First-principles data

We ran optPBE-vdW on La2Zn4Ge2CN [C2/m] and found that its volume is 18 Å³/atom.

We ran r²SCAN on K2Sn4SeS7 [P1] and found that its volume is 30 Å³/atom.